Simulation summary

Sc6SeS5 in C2/m, #12 by r2SCAN -> ΔHf -2.06 eV atom⁻¹
SrAg2In2 in Pnma, #62, (111) face by r2SCAN -> surface energy σ 0.77 J m-2
Ag2CdSiTe2Se2 in C2, interstitial Cu by the study of a defect (r2SCAN+rVV10, against HSE06's band edges) -> defect formation energy at mid-gap under the most favorable growth conditions 0.83 eV, midgap interstitial formation energy E_form relative to the elemental phase 0.80 eV
Sc2Cu17 in R-3m, #166, (01-11) face by r2SCAN -> surface energy σ 1.55 J m-2
Rh3Si4 in Pnma, #62 by r2SCAN -> formation energy E_f of the most favorable swap defect between two different elements 1.37 eV
CuGaSeS in I2_12_12_1, #24 by r2SCAN -> compression modulus 77 GPa
Ge2Sb2Se5 in P-3m1, #164 by r2SCAN+rVV10 -> theoretical smallest direct band-gap energy Eg,dir 0.27 eV
Dy4HgSe2 in Cmcm, #63 by r2SCAN+rVV10 -> ΔHf -1.38 eV atom⁻¹
CaNi3Al2 in Cmmm, #65 by r2SCAN -> magnetic moment 0.00 μB per atom
BiSbTe2S in R3m, #160 by HSE06 -> theoretical VBM–CBM gap 0.68 eV
ZrSnO4 in P2/c, #13, (111) face by r2SCAN -> surface energy σ 1.35 J m-2
TiSBr in Pmmn, #59 by r2SCAN+rVV10 -> mean atomic volume 21.8 Å³ per atom
lithium magnesium nitride in Pnma, #62 by r2SCAN -> formation energy E_f of the most favorable swap defect between two different elements 0.53 eV
CaZrGe2O7 in C2, #5, compare: mixture by LDA -> volume in the local-density approximation 12.97 Å³ per atom, LDA formation energy -2.772 eV atom⁻¹
Cs2Ba2(CO3)3 in I2_13, #199 by HSE06 -> theoretical smallest direct band-gap energy Eg,dir 6.29 eV
La5IrSe4 in I4/m, #87, (130) face by r2SCAN -> surface energy σ 0.60 J m-2
SrGaSbO5 in C2/c, #15, (100) face by r2SCAN -> surface energy σ 1.11 J m-2
WRu4Ga3 in R-3m, #166 by r2SCAN -> modulus of elasticity in shear 108 GPa, E 284 GPa
Sr23Hf4RuO32 in Cmmm, #65, (100) face by r2SCAN -> surface energy σ 1.55 J m-2
Ti3AlC4 in Pm-3m, #221, Cu as a dilute alloying solute by r2SCAN -> copper heat of solution 1.15 eV, E_sol(Cu) at the solubility limit 1.31 eV, volume change per Cu solute atom 9.4 Å3, solution enthalpy difference (at saturation minus from the element) 0.16 eV
Pb2Ti3O8 in C2/m, #12, Cl_i by the study of a defect (r2SCAN+rVV10, against HSE06's band edges) -> defect formation energy at mid-gap under the most favorable growth conditions 1.84 eV
MgZnSn in F-43m, #216 by HSE06 -> theoretical VBM–CBM gap 0.00 eV
hexagonal osmium monoboride, (30-31) face by r2SCAN -> surface energy σ 3.43 J m-2
Ba2SnTe3 in Pnma, #62 by HSE06 -> theoretical smallest direct band-gap energy Eg,dir 1.55 eV